Relaxed structures from a DFT study of interstitial Fe in Al7BN8 (Cm)

They can include metastable forms and reference structures, such as a clean host or a free molecule. Learned potentials proposed many of the starting structures, and made any amorphous part.

A periodic cell (Al42B6FeN48, charge -2, net moment 2 μB), relaxed in HSE06 with forces of up to 0.14 eV/Å left:
97
Lattice="9.7657 0 0.0055 4.8829 -9.1373 0.0027 -0.0177 0 -10.5579" pbc="T T T"
Al 4.997 -6.128 -10.517
Al 9.744 -6.137 -10.53
Al 4.799 -3.111 -10.482
N 7.988 -3.061 -10.506
Al 9.855 -3.047 -10.533
N 3.104 -0.065 -10.491
Al 4.977 -0.051 -10.496
Al 9.725 -0.038 -10.512
Al 12.185 -4.571 -9.81
N 5.496 -7.671 -9.644
Al 7.356 -7.691 -9.624
N 10.349 -7.634 -9.607
Al 12.245 -7.633 -9.632
N 5.555 -4.61 -9.648
Al 7.406 -4.579 -9.632
N 10.317 -4.602 -9.649
Al 2.498 -1.59 -9.57
N 5.444 -1.595 -9.591
Al 7.327 -1.592 -9.596
N 10.36 -1.533 -9.593
N 3.386 -3.519 -8.416
N 12.917 -7.924 -7.949
Al 4.977 -7.654 -7.85
N 7.838 -7.756 -7.782
Al 9.744 -7.701 -7.831
B 3.008 -4.716 -7.803
Al 5.124 -4.587 -7.839
Al 9.836 -4.594 -7.825
N 7.879 -4.441 -7.77
N 7.891 -1.763 -7.755
Al 4.856 -1.597 -7.819
Al 9.789 -1.535 -7.824
N 2.963 -1.186 -7.701
B 7.293 -9.082 -7.003
N 10.138 -6.165 -6.956
Fe 12.242 -6.246 -6.991
B 7.337 -3.081 -6.989
N 10.395 -3.043 -6.965
N 5.503 -0.068 -6.966
Al 7.346 -0.141 -6.957
N 0.799 -0.016 -6.967
N 5.582 -6.145 -6.93
Al 7.456 -6.114 -6.914
N 5.746 -3.061 -6.95
Al 2.441 -2.801 -6.922
N 7.85 -9.121 -5.321
N 7.868 -3.085 -5.337
Al 4.879 -6.122 -5.198
Al 9.818 -6.135 -5.181
Al 5 -3.072 -5.226
Al 9.745 -3.08 -5.242
N 3.117 -3.03 -5.23
N 7.983 -0.054 -5.216
Al 0.1 -0.019 -5.23
Al 4.853 -0.029 -5.244
N 7.945 -6.117 -5.135
N 12.818 -6.17 -4.959
N 10.348 -7.687 -4.294
Al 12.233 -7.728 -4.252
N 5.488 -7.647 -4.292
Al 7.348 -7.617 -4.286
Al 2.481 -4.558 -4.336
N 5.49 -4.591 -4.304
Al 7.353 -4.613 -4.301
N 10.357 -4.573 -4.324
N 10.364 -1.571 -4.333
Al 2.48 -1.536 -4.333
N 5.483 -1.529 -4.317
Al 7.361 -1.544 -4.328
Al 9.809 -1.543 -2.561
Al 4.931 -7.673 -2.535
Al 9.816 -7.65 -2.525
N 7.905 -4.737 -2.458
Al 4.924 -4.577 -2.543
Al 9.822 -4.607 -2.549
N 3.007 -4.426 -2.503
N 3.022 -1.649 -2.528
Al 4.937 -1.569 -2.541
N 7.899 -1.452 -2.493
N 12.779 -7.85 -2.43
N 7.903 -7.516 -2.444
N 5.692 -6.125 -1.717
B 7.336 -6.133 -1.682
N 10.424 -6.125 -1.694
Al 12.265 -6.131 -1.731
B 2.452 -3.056 -1.749
N 5.517 -3.076 -1.659
Al 7.356 -3.082 -1.661
N 10.549 -3.064 -1.738
N 0.644 -0.047 -1.678
Al 2.484 -0.046 -1.655
N 5.684 -0.044 -1.691
B 7.336 -0.043 -1.662
N 2.926 -3.041 -0.284
N 7.878 -6.141 -0.103
N 7.838 -0.066 -0.123
N 12.899 -6.123 -0.004

A periodic cell (Al42B6FeN48, charge +1, net moment 3 μB), relaxed in HSE06 with forces of up to 0.11 eV/Å left:
97
Lattice="9.7657 0 0.0055 4.8829 -9.1373 0.0027 -0.0177 0 -10.5579" pbc="T T T"
Al 4.98 -0.005 -10.552
N 12.769 -6.089 -10.53
Al 9.864 -3.036 -10.548
Al 4.837 -6.088 -10.388
N 7.734 -6.089 -10.449
N 10.322 -7.586 -9.665
N 10.321 -4.593 -9.664
Al 2.48 -1.506 -9.673
N 5.483 -1.544 -9.658
Al 7.362 -1.535 -9.67
N 10.366 -1.496 -9.655
N 5.435 -7.65 -9.603
Al 12.201 -7.596 -9.642
Al 2.434 -4.582 -9.648
N 5.435 -4.527 -9.602
Al 7.307 -7.723 -9.548
Al 7.307 -4.455 -9.548
Al 9.83 -7.63 -7.87
Al 9.83 -4.547 -7.868
Al 4.948 -1.514 -7.882
Al 9.83 -1.527 -7.88
N 7.914 -7.772 -7.772
Al 4.926 -7.613 -7.825
N 12.78 -7.475 -7.809
N 3.013 -4.702 -7.815
Al 4.924 -4.565 -7.826
N 7.914 -4.406 -7.772
N 7.913 -1.636 -7.842
N 3.031 -1.405 -7.845
N 10.591 -6.088 -7.052
N 5.554 -6.088 -7
Al 7.392 -6.089 -7.004
B 12.221 -6.089 -7.03
Al 2.499 -3.04 -7.006
N 5.707 -3.031 -7.021
B 7.349 -2.996 -7.022
N 10.431 -3.033 -7.027
N 0.824 -0.009 -7.025
B 2.466 -0.045 -7.025
N 5.547 -0.007 -7.031
Al 7.382 0 -7.004
N 7.875 -2.969 -5.498
N 2.993 -0.073 -5.501
N 12.79 -6.089 -5.445
N 12.93 -9.135 -5.285
Al 4.91 -6.089 -5.285
N 8.041 -6.089 -5.263
Al 9.944 -6.089 -5.293
N 3.164 -3.043 -5.29
Al 5.024 -3.026 -5.268
Al 9.782 -3.029 -5.314
Al 0.141 -0.014 -5.272
Al 4.899 -0.011 -5.318
Al 7.383 -7.7 -4.53
Al 7.383 -4.479 -4.529
N 10.469 -7.648 -4.449
Al 12.323 -7.631 -4.422
Al 2.557 -4.548 -4.427
N 10.468 -4.53 -4.449
Al 2.514 -1.58 -4.378
N 10.395 -1.551 -4.355
N 5.513 -1.488 -4.358
Al 7.398 -1.46 -4.375
N 5.513 -7.589 -4.346
N 5.513 -4.588 -4.347
N 8.128 -7.946 -2.819
N 8.128 -4.233 -2.817
Al 10.018 -7.756 -2.679
Fe 8.113 -6.09 -2.668
Al 10.018 -4.423 -2.678
Al 4.938 -7.632 -2.571
Al 4.937 -4.545 -2.571
Al 4.968 -1.557 -2.586
Al 9.851 -1.483 -2.583
N 12.787 -7.705 -2.535
N 3.022 -4.474 -2.541
N 3.061 -1.741 -2.518
N 7.943 -1.3 -2.514
N 10.295 -6.09 -1.794
N 5.567 -9.114 -1.717
Al 12.21 -6.089 -1.719
N 5.567 -3.063 -1.717
B 2.484 -3.022 -1.717
N 10.648 -2.987 -1.718
Al 7.405 -2.935 -1.735
Al 2.523 -0.106 -1.739
N 5.765 -0.052 -1.722
B 7.368 -0.016 -1.715
N 5.596 -6.088 -1.554
B 7 -6.088 -1.138
N 12.755 -9.123 -0.133
N 2.989 -3.055 -0.139
N 8.001 -9.128 0.005
Al 14.644 -9.135 0.003
Al 9.716 -6.09 -0.011
Al 4.88 -3.043 -0.003
N 8.001 -3.049 0.005

A periodic cell (Al42B6FeN48, charge -2, net moment 2 μB), relaxed in DD-RSH-CAM with forces of up to 0.40 eV/Å left:
97
Lattice="9.7657 0 0.0055 4.8829 -9.1373 0.0027 -0.0177 0 -10.5579" pbc="T T T"
Al 4.995 -6.127 -10.515
Al 9.748 -6.136 -10.528
Al 4.801 -3.108 -10.476
N 7.991 -3.063 -10.507
Al 9.858 -3.048 -10.532
N 3.104 -0.065 -10.489
Al 4.977 -0.05 -10.496
Al 9.732 -0.042 -10.515
Al 2.428 -4.563 -9.819
N 5.561 -4.612 -9.655
N 5.495 -7.672 -9.647
Al 7.352 -7.692 -9.628
N 10.349 -7.634 -9.605
Al 12.245 -7.649 -9.645
Al 7.403 -4.578 -9.635
N 10.322 -4.6 -9.647
Al 2.5 -1.59 -9.567
N 5.45 -1.59 -9.595
Al 7.328 -1.596 -9.601
N 10.362 -1.535 -9.593
N 3.431 -3.471 -8.437
N 12.918 -7.936 -7.956
Al 4.98 -7.659 -7.854
Al 5.112 -4.575 -7.85
N 7.824 -7.753 -7.782
Al 9.725 -7.707 -7.832
B 3.014 -4.673 -7.822
Al 9.823 -4.589 -7.825
N 7.877 -4.441 -7.772
N 7.894 -1.765 -7.759
Al 4.848 -1.606 -7.826
Al 9.793 -1.537 -7.824
N 2.954 -1.183 -7.695
B 7.284 -9.082 -7.006
Fe 12.224 -6.282 -6.958
N 10.117 -6.167 -6.959
B 7.338 -3.082 -6.996
N 10.392 -3.041 -6.966
Al 7.341 -0.154 -6.963
N 5.498 -0.07 -6.97
N 0.794 -0.015 -6.964
N 5.562 -6.142 -6.932
Al 7.434 -6.111 -6.915
N 5.75 -3.06 -6.947
Al 2.443 -2.813 -6.926
N 7.855 -9.119 -5.312
N 7.873 -3.085 -5.329
Al 4.894 -6.12 -5.183
Al 9.798 -6.134 -5.184
Al 5.001 -3.071 -5.226
Al 9.748 -3.079 -5.242
N 3.116 -3.029 -5.226
Al 0.099 -0.021 -5.228
Al 4.856 -0.031 -5.244
N 7.981 -0.048 -5.221
N 7.931 -6.118 -5.138
N 12.837 -6.17 -4.934
N 5.491 -7.652 -4.29
N 10.347 -7.681 -4.299
Al 7.347 -7.619 -4.283
Al 2.484 -4.556 -4.326
N 5.495 -4.585 -4.299
Al 7.353 -4.612 -4.3
N 10.358 -4.577 -4.328
N 10.366 -1.572 -4.333
Al 2.482 -1.535 -4.334
N 5.488 -1.529 -4.317
Al 7.364 -1.54 -4.329
Al 12.232 -7.728 -4.244
Al 9.825 -4.61 -2.551
Al 9.813 -1.544 -2.562
Al 4.936 -7.677 -2.534
Al 9.818 -7.648 -2.527
N 7.907 -4.735 -2.459
Al 4.927 -4.572 -2.539
N 3.009 -4.427 -2.498
N 3.025 -1.646 -2.53
Al 4.941 -1.571 -2.541
N 7.904 -1.457 -2.495
N 12.781 -7.851 -2.427
N 7.906 -7.52 -2.443
N 5.69 -6.127 -1.715
B 7.336 -6.132 -1.681
N 10.423 -6.125 -1.693
Al 12.262 -6.131 -1.728
B 2.453 -3.058 -1.745
N 5.52 -3.075 -1.656
Al 7.356 -3.082 -1.659
N 10.549 -3.066 -1.739
N 0.647 -0.05 -1.678
Al 2.485 -0.049 -1.653
N 5.683 -0.042 -1.69
B 7.337 -0.04 -1.66
N 2.928 -3.041 -0.286
N 7.881 -6.144 -0.1
N 7.844 -0.07 -0.128
N 12.894 -6.128 -0.003

A periodic cell (Al42B6FeN48, charge +1, net moment 3 μB), relaxed in DD-RSH-CAM:
97
Lattice="9.7657 0 0.0055 4.8829 -9.1373 0.0027 -0.0177 0 -10.5579" pbc="T T T"
Al 9.894 -9.116 -10.544
Al 5.012 -6.107 -10.545
N 8.03 -3.043 -10.524
Al 7.376 -4.672 -9.811
Al 7.375 -1.415 -9.811
Al 7.391 -7.674 -9.653
Al 12.273 -7.55 -9.65
Al 2.551 -4.583 -9.708
N 10.466 -4.6 -9.731
Al 2.55 -1.503 -9.709
N 10.465 -1.486 -9.731
N 5.506 -7.643 -9.637
N 10.389 -7.58 -9.634
N 5.507 -4.545 -9.624
N 5.507 -1.54 -9.624
N 8.136 -4.928 -8.122
N 8.136 -1.159 -8.122
Al 10.011 -4.718 -7.962
Fe 8.104 -3.043 -7.964
Al 10.011 -1.367 -7.962
Al 4.96 -7.574 -7.865
Al 9.842 -7.649 -7.862
N 7.935 -7.834 -7.791
N 12.818 -7.392 -7.788
N 3.01 -4.658 -7.82
Al 4.924 -4.592 -7.848
Al 4.924 -1.494 -7.848
N 3.011 -1.433 -7.821
N 10.283 -3.043 -7.077
N 5.758 -9.077 -6.998
B 7.359 -9.11 -6.991
Al 12.283 -9.031 -7.018
Al 7.4 -6.193 -7.02
N 5.56 -6.069 -6.996
N 10.639 -6.144 -6.995
B 12.24 -6.115 -6.988
Al 2.433 -3.045 -7.002
N 5.56 -0.017 -6.996
N 5.575 -3.042 -6.823
B 6.964 -3.043 -6.387
N 12.749 -6.077 -5.409
N 2.983 -0.011 -5.415
Al 4.987 -9.127 -5.272
Al 9.756 -9.135 -5.28
Al 4.873 -6.088 -5.282
N 7.991 -6.082 -5.275
Al 9.871 -6.095 -5.268
N 3.008 -3.044 -5.254
Al 9.709 -3.042 -5.291
N 7.99 -0.005 -5.276
N 7.738 -3.043 -5.161
Al 4.837 -3.043 -5.103
N 5.492 -7.588 -4.38
Al 7.371 -7.597 -4.394
N 10.375 -7.635 -4.378
Al 12.253 -7.627 -4.391
Al 2.44 -4.55 -4.37
N 10.327 -4.539 -4.385
Al 2.44 -1.538 -4.37
N 10.328 -1.544 -4.385
Al 7.314 -4.678 -4.267
N 5.441 -4.603 -4.32
N 5.442 -1.482 -4.321
Al 7.315 -1.408 -4.266
N 12.804 -7.725 -2.564
Al 4.957 -7.619 -2.606
Al 9.84 -7.603 -2.603
N 7.923 -7.499 -2.567
Al 9.84 -4.589 -2.59
Al 9.841 -1.498 -2.59
N 7.922 -4.722 -2.493
Al 4.936 -4.565 -2.544
N 3.025 -4.432 -2.538
N 3.023 -1.655 -2.538
Al 4.936 -1.519 -2.545
N 7.924 -1.366 -2.492
N 5.557 -9.122 -1.751
B 2.465 -3.044 -1.759
N 10.597 -3.042 -1.775
Al 7.389 -9.132 -1.725
N 10.597 -9.119 -1.738
B 12.241 -9.086 -1.742
N 5.714 -6.101 -1.74
B 7.359 -6.14 -1.744
N 10.441 -6.1 -1.748
Al 12.273 -6.092 -1.722
N 5.562 -3.042 -1.715
Al 7.398 -3.044 -1.715
N 12.769 -9.055 -0.224
N 7.886 -6.17 -0.227
N 3.036 -3.044 -0.171
Al 4.91 -9.121 -0.038
N 8.055 -9.135 -0.009
Al 9.793 -6.102 -0.035
N 12.938 -6.088 -0.006
Al 4.92 -3.043 0
Al 9.957 -3.043 -0.015
